Computed values

[r2SCAN] CsCl-type CoSi [Pm-3m]: volume = 10.5 Å³/atom
[PBE] tetragonal Sr2ZnMoO6: formation energy = -2.47 eV/atom
[PBEsol] Sn2CSi5 [Cmm2, no. 35], at 1 GPa: volume = 20.0 Å³/atom
[PBEsol] C14 TiZn2 [P63/mmc], +1.5% biaxial strain in the (0001) plane: strain normal to the (0001) plane = -0.945 %
[LDA] Ga4P3As [Amm2, no. 38]: density = 4.596 g/cm³, mean distance to the nearest neighbour = 2.344 Å, lattice constant a = 3.849 Å, lattice constant b = 7.700 Å, lattice constant c = 10.89 Å, mean distance from the Ga site to its 4 nearest neighbours = 2.358 Å
[PBE] HfNbAlC [P-3m1], P-3m1 order with 17% unlike pairs: density = 8.268 g/cm³, mean distance to the nearest neighbour = 2.401 Å, lattice constant a = 3.188 Å, lattice constant c = 28.33 Å
[PBEsol] AlGa2As3 [P3m1]: formation energy = -0.35 eV/atom
[PBE] Mo2S3Se, atomically thin sheet, uniaxial ε = +0.75% along the shortest lattice translation: electron effective mass = 0.48 m_e